Simulation summary

At the ωB97M-V/SMD//B3LYP-D4 level, the second transition state in the aqueous cleavage of the Si-Si bond of SiF3-SiH3 (a cluster model of silicon) by acid hydrolysis with H3O⁺ (3 further explicit waters, etchant at 1 mol/L, associative path; at this point: Si-Si breaks and H transfer) shows a Si-Si Wiberg bond order (bond to the leaving group) of 0.23, an intrinsic atomic orbital partial charge on the central silicon atom of 2.04 e and an IAO charge q(Si) of the leaving atom of -0.16 e.
At the ωB97M-V/SMD//B3LYP-D4 level, the second transition state in the aqueous cleavage of the Si-Si bond of Si(OSiH3)(SiH3)2-SiH3 (a cluster model of silicon under its native oxide) by HF2⁻ (3 further explicit waters, etchant at 1 mol/L, associative path; at this point: Si-Si breaks) shows a Si-Si Wiberg bond order (bond to the leaving group) of 0.27, an intrinsic atomic orbital partial charge on the central silicon atom of 1.01 e and an IAO charge q(Si) of the leaving atom of -0.19 e.
At the ωB97M-V/SMD//B3LYP-D4 level, the first intermediate in the aqueous cleavage of the Si-Si bond of SiH3-SiH3 (a cluster model of silicon) by OH⁻ (6 further explicit waters, etchant at 1 mol/L, associative path; at this point: adduct) shows a Si-Si Wiberg bond order (bond to the leaving group) of 0.96, an intrinsic atomic orbital partial charge on the central silicon atom of 0.56 e, an IAO charge q(Si) of the leaving atom of 0.31 e and a new-bond Si–O Wiberg index of 0.36.
According to ωB97M-V/SMD//B3LYP-D4, the second transition state in the aqueous oxidation of the Si-Si bond of Si(SiH3)3-SiH3 (a cluster model of silicon) by peracetic acid with HF (3 further explicit waters, etchant at 1 mol/L, its parts already together, multistep oxidation; at this point: Si-O forms, Si-Si breaks, O-O breaks and H transfer) has a Si-Si Wiberg bond order (bond to the leaving group) of 0.77, an intrinsic atomic orbital partial charge on the central silicon atom of -0.20 e, an IAO charge q(Si) of the leaving atom of 0.64 e and a WBI of the forming Si–O bond of 0.12.
According to ωB97M-V/SMD//B3LYP-D4, the first transition state in the aqueous oxidation of the Si-Si bond of Si(OH)2-Si on an edge of a ten-atom cage cut from silicon and capped with H, as on a (100) face (a cluster model of silicon) by H2O2 with HCl (3 further explicit waters, etchant at 1 mol/L, its parts already together, multistep oxidation; at this point: Si-O forms and H transfer) has a Si-Si Wiberg bond order (bond to the leaving group) of 0.91, an intrinsic atomic orbital partial charge on the central silicon atom of 1.01 e, an IAO charge q(Si) of the leaving atom of -0.01 e and a WBI of the forming Si–O bond of 0.41.
According to ωB97M-V/SMD//B3LYP-D4, the first intermediate of Si-Si bond rupture in the silicon model cluster Si(SiH3)F2-SiH3 by HF2⁻ in water (6 further explicit waters, etchant at 1 mol/L, associative path; at this point: adduct) has a Si-Si Wiberg bond order (bond to the leaving group) of 0.92, an intrinsic atomic orbital partial charge on the central silicon atom of 1.20 e and an IAO charge q(Si) of the leaving atom of 0.32 e.
At the ωB97M-V/SMD//B3LYP-D4 level, the second transition state in the aqueous oxidation of the Si-Si bond of SiF3-Si(GeH3)3 (a cluster model of SiGe) by peracetic acid (3 further explicit waters, etchant at 1 mol/L, multistep oxidation; at this point: Si-O forms, Si-Si breaks, O-O breaks and H transfer) shows a Si-Si Wiberg bond order (bond to the leaving group) of 0.69, an intrinsic atomic orbital partial charge on the central silicon atom of 1.75 e and an IAO charge q(Si) of the leaving atom of -0.08 e.
At the ωB97M-V/SMD//B3LYP-D4 level, the first transition state in the aqueous cleavage of the Si-Si bond of SiF3-SiH2OH (a cluster model of silicon) by F⁻ (3 further explicit waters, etchant at 1 mol/L, associative path; at this point: Si-F forms) shows a Si-Si Wiberg bond order (bond to the leaving group) of 0.89, an intrinsic atomic orbital partial charge on the central silicon atom of 1.62 e, an IAO charge q(Si) of the leaving atom of 0.83 e and a WBI of the forming Si–F bond of 0.07.